Calculated properties

| Compound | Symmetry | Case | Method | Remark | Result |
|---|---|---|---|---|---|
| HgPb4Se5 | R-3m | - | TPSS | doubtful: it includes the strain energy of another functional's geometry | E_f -0.5 eV/atom |
| ZrSnS2Se2 | Cm | +3% biaxial strain in the (010) plane, other dimensions held | r2SCANh | - | calculated VBM–CBM gap 0.6 eV |